Calculated properties

Within DFT-r2SCAN, lanthanum vanadate [No. 88] is found to have a hole effective mass in the ab plane of 2.5 m_e and a mh* (∥ c) of 6.4 m_e.

YMg8Ni4 [I4/mmm] was studied in DFT-r2SCAN, where its unscreened free-electron (Drude) plasma energy equals 3.83 eV, its smallest principal Drude plasma energy ħω_p equals 3.31 eV, its energy of the lowest-lying plasmon equals 12.21 eV, its −Re(ε)/Im(ε) at a wavelength of 633 nm equals 0.23, its solar energy absorption of an opaque layer equals 33 % and its T_vis of a 10 nm film equals 24 %.

DyTiO3Cl [No. 12] was studied in DFT-r2SCAN (remark: 4f levels left out), where its pressure derivative of the band gap equals 17.3 meV/GPa, its theoretical bandgap volume deformation potential αV equals -1.72 eV, its theoretical derivative of the smallest direct gap with respect to ln V equals -1.85 eV and its hydrostatic bulk modulus equals 99.4 GPa.

Within r²SCAN+rVV10, Dy2CdTe4 [Fd-3m] is found to have an electron band mass of 0.17 m_e.